DFT results

## HfTi3N4 (space group Cmmm)
DFT (r2SCAN) results
density of states within about 0.2 eV of the Fermi level: 0.410 states/eV per atom

## HfNb2CN2 (space group P3m1)
DFT (r2SCAN) results
density of states within about 0.2 eV of the Fermi level: 0.416 states/eV per atom

## hexagonal CuC6 (space group P6/mmm)
DFT (r2SCAN) results
density of states within about 0.2 eV of the Fermi level: 0.265 states/eV per atom

## LaTiAl2O6 (space group R32)
DFT (PBE) results
density of states within about 0.2 eV of the Fermi level: 0.302 states/eV per atom
spin polarisation near the Fermi level: 100 %
largest spin moment on one atom: 0.741 μB